Calculated properties

Σ = 11 (113) boundary in copper
functional: r2SCAN
boundary energy: 0.357 J/m²
excess volume: 0.152 Å
specific resistance: 0.061 fΩ m²